Formula; Space group; Case; Theory; Remark; Result
interstitial-type Ga defect near the boundary of non-crystalline HfO2 on non-crystalline In3GaZn2O8; -; 0.1 Å into the amorphous HfO2 from interface 2, bonded to 5 O at charge +3; HSE06; one site in one model; "net spin magnetic moment in charge state +3 0.00 Bohr magnetons; shortest bond length of the Ga atom, to O, charge state +3 1.813 Å; q_IAO(Ga), charge state +3 0.99 e"
Si₂Ge-back-bonded Ge dangling bond near the interface of SiO2 with strain-free Si0.75Ge0.25(001); -; 0.9 Å into the Si0.75Ge0.25 from interface 1, total charge 0, reaction: Ge• + HF → Ge-F + H; HSE06 + transition-state theory with a kT/h prefactor; "one path at one site in one model; the released atom ends up bonded, not free; the products have a lower arrangement; not checked against measurements"; "log10 kr (s⁻¹, ZPE-corrected, T = 125 °C) 3.5; log10 kr (s⁻¹, ZPE-corrected, T = 400 °C) 7.6"
Co(CH2CHCH)(CO)3 adsorbed on Co/Si-terminated CoSi2(110); -; -; rev-vdW-DF2; -; "shortest Co-Si distance (adsorbate Co, surface Si) 2.44 Å; shortest Co(adsorbate)–Co(surface) bond length 2.62 Å; shortest C-Si distance (adsorbate C, surface Si) 1.93 Å; shortest C-Co distance (adsorbate C, surface Co) 1.84 Å; shortest O-Si distance (adsorbate O, surface Si) 1.87 Å; longest cobalt-carbon bond length in the adsorbate 2.15 Å"
α-cristobalite SiO2(101) surface with 4.9 single silanol groups per nm²; -; "band of the torsion of OH bonded to Si (mixed with the bend of MoH bonded to two N and O; the 2nd highest in wavenumber of 3 such; one mode per cell) at the reacting site after the step O-Mo(NMe2)3* → O-MoH(NMe2)2* + MeN=CH2 (earlier: Mo(NMe2)4 binds at O-H and loses NMe2 as HNMe2), 1.6 nm² supercell"; rev-vdW-DF2; "such values missed their lab check in r2SCAN+rVV10; the product may have lower forms"; band position (harmonic approximation) 546 1/cm
rock-salt magnesia; -; substitutional Fe on the Mg site (FeMg), +1 charge state, total spin 5/2, nearly octahedral (Oh) symmetry; DD-PBE0 on HSE06 geometries; -; "net unpaired spin on all iron atoms combined 4.33 electrons; net unpaired spin on all magnesium atoms combined 0.01 electrons; net unpaired spin on all oxygen atoms combined 0.65 electrons"
ordered Ga0.25Al0.75P; P-43m; interstitial H atom (H_i), alloy with an ordered atomic arrangement; DD-RSH-CAM; -; "dNN(H–P) at q = +1 1.41 Å; dNN(H–Al) at q = -1 1.95 Å"
OH-terminated anatase TiO2(001) (4.7 terminal OH nm⁻²); -; "C atom (in C7H20NSi, which has no bond to the surface; bonded to 3 H and C; 4.3 Å above the adsorbate-free surface's top heavy atom) of reacted SiMe3(NEt2) (turned into C7H20NSi (with H from the slab, with no bond to the surface)), surface coverage 0.78 nm⁻²"; r2SCAN+rVV10; "the real surface's full reconstruction is left out; other products may be lower"; "bond length d(C-H) 1.09 Å; bond length d(C-C) 1.51 Å"
amorphous In-Ga-O with In:Ga = 3:1; -; In atom (bonded to 6 O at 2.05 to 2.49 Å), undefected host, quenched structure no. 7; r²SCAN; "such values missed their lab check, which had only other elements; a learned potential made the glass"; "indium-115 quadrupolar coupling C_Q -206 MHz; quadrupole asymmetry parameter η 0.88"
amorphous HfF4; -; ligand transfer F* + AlH(CH3)2 → H* + AlF(CH3)2, which hands H to a top Hf atom (originally bonded to 6 F), 1.39 nm² cell; HSE06-D3(BJ)//r2SCAN+rVV10; "not checked against measurements; one site of one small amorphous model"; "energy of adsorption before the reaction step (negative if bound) -1.88 eV; ΔEr from isolated reactants to desorbed products 0.37 eV; reaction energy before product desorption, relative to the separated reactants -1.43 eV; E_des of the gaseous product 1.80 eV"
the reactant complex of the gas-phase protolysis Mo(N(CH3)2)4 + N2H4 → Mo(N(CH3)2)3(NH2NH) + HN(CH3)2; -; singlet; ωB97X-D3(BJ); -; "Mo-N internuclear distance for the bond broken in going from reactants to products 1.98 Å; Mayer bond order of the Mo–N bond broken in the reaction 0.84; H-N internuclear distance for the bond broken in going from reactants to products 1.02 Å; Mayer bond order of the H–N bond broken in the reaction 0.97; d(Mo–N) for the bond formed by the reaction 2.44 Å; molybdenum-nitrogen bond order from Mayer analysis for the bond that the reaction forms 0.34"
(001) facet of monoclinic HfO2 hydroxylated to 7.6 bridging OH sites per nm²; -; "band of the bend of OH bonded to two Hf (the highest in wavenumber of 3 such; 4 modes per cell), 1.1 nm² supercell"; GGA-PBEsol; "not checked against measurements; rough, from few k-points"; integrated IR absorption intensity per cell, summed over both in-plane polarisations 650 km/mol
amorphous Ga-Zn-O with Ga:Zn = 1:1; -; "Ga atom (bonded to 4 O; 3.06 Å from the defect) at interstitial H (charge -1; as H on metal; nearest metals Ga at 1.5 Å, Zn at 2.8 Å, Zn at 2.9 Å, Ga at 3.1 Å and Ga at 3.2 Å)"; r²SCAN; "such values missed their lab check; a learned potential made the glass; usually not the lowest form at this charge"; "⁷¹Ga quadrupolar coupling constant C_Q -21.0 MHz; quadrupole asymmetry parameter η 0.48"
bixbyite indium sesquioxide; -; O–Ga defect pair (O_i–Ga_In), charge +1, spin 1/2, on the In site with 6 O at a mean 2.19 Å, about C1 symmetry, nucleus: O with 3 In at 2.11 to 2.26 Å and 1 Ga at 2.21 Å, 2.61 Å from the atom with the most spin; HSE06; -; "¹⁷O A_iso -1.68 MHz; ¹⁷O dipolar hyperfine coupling T (A∥ = a_iso + 2T) -4.23 MHz; CQ(¹⁷O) -1.99 MHz; η 0.26; Voronoi spin population of the atom 0.020 electrons; p-orbital spin population in the atom's PAW sphere 0.018 electrons"
clean Si(100)-p(2×2) (buckled dimers) + 13.5 F/nm²; -; one impact of a neutral 50 eV Ar atom, 55° from the surface normal, b = 1.98 Å from F (1.0 Å above the top) and b = 0.81 Å from F (0.9 Å above the top), T_slab = 0 K, depth below the uppermost host atom, negative above; r2SCAN molecular dynamics; one trajectory, not a mean; "kinetic energy of the projectile at t = 0.8 fs 50.02 eV; kinetic energy of the projectile at t = 5 fs 49.96 eV; kinetic energy of the projectile at t = 9.2 fs 49.64 eV; kinetic energy of the projectile at t = 13.4 fs 48.90 eV; kinetic energy of the projectile at t = 17.7 fs 48.53 eV; kinetic energy of the projectile at t = 21.9 fs 48.50 eV"
hafnium mononitride; Fm-3m; bound Cl–vacancy pair, with the vacancy on the N site,; r²SCAN; "not checked against measurements; the small cell strains the interstitial, raising its energy"; "log₁₀ cv for 50% Cl trapping at 100 °C (cv in vacancies per host atom) -70.1; log₁₀ cv for 50% Cl trapping at 400 °C (cv in vacancies per host atom) -38.6; log₁₀ cv for 50% Cl trapping at 800 °C (cv in vacancies per host atom) -24.0"
bulk AgCl; Fm-3m; etch reaction AgCl(s) + DME(g) → AgCl(DME)(g) (DME = 1,2-dimethoxyethane); RPBE//r2SCAN+rVV10; only r2SCAN+rVV10 has a lab check's verdict; overall energy of reaction per atom etched 0.44 eV